First-principles data

crystal, symmetry, case, functional, remark, energy relative to the P2/m ordering [meV/atom]
La4GeAsSe2, Imma, Imma atomic arrangement with 62% mixed pairs, MS-PBEl, doubtful: it includes the strain energy of another functional's geometry, 4.770
Sr4PSbICl, P1, -, SG4, doubtful: it includes the strain energy of another functional's geometry, 3.854